Calculated properties

Within PET-OMat-S (machine-learned potential), BaSr2S3 (space group #71) is found to have a ΔH_f of -2.1 eV per atom.
Zr2CuP (space group #38) was studied in PET-OMat-S (machine-learned potential), where its mean atomic volume equals 17 Å³ per atom.
Within r2SCAN meta-GGA, LaTi2Ni (space group #123) is found to have a ΔH_f of 0.1 eV per atom.
Pb3CdS4 (space group #12) was studied in DFT-LDA, where its mean atomic volume equals 23 Å³ per atom.
CaAgMgSi2 (space group #119) was studied in MACE-MPA-0 (machine-learned potential) (remark: without LO-TO splitting), where its ω_max(Γ) equals 416 1/cm.
cubic BaFeO3 (space group Pm-3m) (+1.2% biaxial strain in the (111) plane) was studied in PET-OMat-S (machine-learned potential), where its softest optical mode frequency at q = 0 (negative if unstable) equals 155.3 1/cm.
α-NaAlO2 (space group R-3m) was studied in PET-MAD-S 1.6 (machine-learned potential), where its average lattice thermal conductivity at 300 K equals 21.49 W m-1 K-1, its lattice thermal conductivity perpendicular to the c axis at 300 K equals 25.92 W m-1 K-1, its c-axis component of the lattice thermal conductivity tensor at 300 K equals 12.64 W m-1 K-1 and its orientation-averaged phonon thermal conductivity at 300 K for isotopically pure material equals 21.51 W m-1 K-1.
Within HSE06 hybrid DFT, MgHgZn2Te4 (space group I-42m) is found to have a hole conductivity effective mass (directional harmonic mean) of 0.267 m_0, a Hill-averaged shear modulus G_H of 18.38 GPa, a Young's modulus (Voigt–Reuss–Hill average) of 48.22 GPa, a single-crystal elastic constant C11 of 57.41 GPa, a single-crystal elastic constant C12 of 34.40 GPa and a single-crystal elastic constant C13 of 35.10 GPa.
Hg2SeTe (space group #156) (uniaxial ε_[1-100] = +2.25%, ε_⊥ = 0) was studied in Stillinger-Weber (force field), where its softest optical mode frequency at q = 0 (negative if unstable) equals 27.84 1/cm.
Within r2SCAN meta-GGA, CuSn2 (space group Fm-3m) is found to have a ΔH_f of 0.1 eV per atom.
Pt3Cd2 (space group #164) was studied in r2SCAN meta-GGA, where its phonon-limited basal-plane resistivity at 300 K equals 7.553 uOhm cm, its phonon contribution to the c-axis resistivity at 300 K equals 11.58 uOhm cm, its λ_ep equals 0.300 and its electron mean free path at 300 K equals 11.94 nm.
Mg2ZnI6 (space group C2/m) (on the lattice of Mg2CdI6) was studied in PET-OMat-S+D3(BJ) (machine-learned potential), where its softest optical mode frequency at q = 0 (negative if unstable) equals 35.97 1/cm.
Within HSE06 hybrid DFT, Hg3Cd5S5Se3 (space group #156) (in the Hg3Zn5S5Se3 lattice) is found to have a theoretical band gap of 1.0 eV.
Mg2GaPN4 (space group #31) (+0.8% equibiaxial strain in (001)) was studied in HSE06 hybrid DFT, where its theoretical band gap equals 4.0 eV.
YRuZn2 (space group #139) was studied in DFT (PBEsol) (remark: without LO-TO splitting), where its ω_max(Γ) equals 241 1/cm.
Within PBEsol+D3(BJ), SrMgIn2Al (space group I-4m2) is found to have a near-Fermi-level density of states (DOS, window half-width ≈ 0.2 eV) of 0.256 states/eV per atom.
Within HSE06 hybrid DFT, PdAlSn (space group #216) is found to have a near-Fermi-level density of states (DOS, window half-width ≈ 0.4 eV) of 0.277 states/eV per atom, an ω_max(Γ) of the simulation cell of 232.6 1/cm and a mixing energy relative to PdAl2 and PdSn2 in the Fm-3m structure of -12.42 meV per atom.
BaMgPt2In (space group I-4m2) (on the lattice of BaMgPt2Al) was studied in r2SCAN meta-GGA, where its ρλ along the c-axis equals 17.20 10⁻¹⁶ Ω m².
Within r2SCAN meta-GGA, InGa3P3Sb (space group #6) (applied [010]–[100] shear of +2.25%) is found to have a theoretical band gap of 0.2 eV.
WCrMo (space group #42) was studied in PET-OMat-S (machine-learned potential), where its mean atomic volume equals 15 Å³ per atom.
K2AgOBr (space group #123) (in the K2NaOBr lattice) was studied in MACE-MPA-0 (machine-learned potential) (remark: without LO-TO splitting), where its ω_max(Γ) equals 252 1/cm.
M'-type gadolinium tantalate was studied in PET-OMat-S (machine-learned potential) (remark: without LO-TO splitting), where its ω_max(Γ) equals 780 1/cm.
Within r2SCAN meta-GGA, Rb2Cd2H4ClF (space group #139) is found to have a volumetric mass density of 4.232 g cm⁻³, an average distance from each atom to its closest neighbor of 2.355 Å, a lattice constant a of 5.885 Å, a lattice parameter c of 10.29 Å and an average Cd-site bond length (5 nearest neighbors) of 2.154 Å.
ZrPd2Mg (space group P63/mmc) was studied in r²SCAN+rVV10, where its ΔH_f equals -0.6 eV per atom.
Within DFT (PBEsol), HfSeH2 (space group I4mm) (remark: doubtful: the gap is so narrow that the bands may be inverted) is found to have a hole conductivity effective mass (directional harmonic mean) of 0.332 m_0.
Within SevenNet-l3i5 (machine-learned potential), CuSc2O (space group R3m) (remark: doubtful: it relaxed to a cell whose proportions differ from the given one's by over 8%) is found to have a single-crystal elastic constant C44 of 58.68 GPa, a Hill-averaged Poisson ratio of 0.373, an aggregate compressional wave velocity V_P of 7.406 km s⁻¹, an isotropic aggregate V_S of 3.337 km s⁻¹ and a Debye temperature derived from elastic moduli of 447.0 K.
Within SevenNet-0+D3(BJ) (machine-learned potential), Pb2CaMoO6 (space group C2/m) is found to have a mean atomic volume of 14 Å³ per atom.
Within DFT (PBEsol), BaSiF6 (space group Fm-3m) (+4.5% biaxial strain in the (001) plane) (remark: without LO-TO splitting) is found to have an ω_max(Γ) of 679 1/cm.
Within DD-PBE0, HfTiSi2C4 (space group P3m1) is found to have a theoretical band gap of 1.5 eV.
Zr2RuN3 (space group #164) was studied in DFT (PBEsol), where its near-Fermi-level density of states (DOS, window half-width ≈ 0.2 eV) equals 0.325 states/eV per atom, its Hill-averaged shear modulus G_H equals 169.4 GPa, its Young's modulus (Voigt–Reuss–Hill average) equals 426.5 GPa, its single-crystal elastic constant C11 equals 543.4 GPa, its single-crystal elastic constant C12 equals 191.2 GPa and its single-crystal elastic constant C13 equals 187.8 GPa.
Ra2LaBiO6 (space group #12) was studied in DFT (PBEsol), where its Hill-averaged shear modulus G_H equals 42.03 GPa, its Young's modulus (Voigt–Reuss–Hill average) equals 112.2 GPa, its Hill-averaged Poisson ratio equals 0.335, its aggregate compressional wave velocity V_P equals 4.438 km s⁻¹ and its isotropic aggregate V_S equals 2.208 km s⁻¹.
Within DFT-LDA, SrZn2PtGe (space group #107) (in the SrMg2PtGe lattice) is found to have a near-Fermi-level density of states (DOS, window half-width ≈ 0.2 eV) of 0.498 states/eV per atom.